{"compound": "RuCoNi2", "space_group": "R-3m", "system": "(11-20) surface, 3.8 Å film", "method": "DFT (r2SCAN)", "net moment [μB/atom]": 1.2}
{"compound": "La8Sb5Te", "space_group": "I-4", "method": "hybrid DFT (HSE06)", "density of states within about 0.4 eV of the Fermi level [states/eV per atom]": 0.797}